Formula  Space group  Functional  Average energy of a set of vacancies [eV]
Nb2FeAl3  Cmcm, orthorhombic  r2SCAN  2.48
Mn3Ga  I4/mmm  r2SCAN  1.26